TaW2B3 (space group Cmcm) | r2SCAN+D4 | density ρ: 15.25 g cm⁻³ | decomposition energy (negative if stable): 6 meV per atom | DOS at the Fermi level: 0.33 per eV per atom
RhO₂ (space group No. 60) | r2SCAN+rVV10 | magnetic moment: 0.33 μB per atom
Lu₂PtC (space group No. 63) | r2SCAN+rVV10 | volume: 17.4 Å³/atom
C15 PrOs₂, (311) surface | r²SCAN | work function Φ: 3.44 eV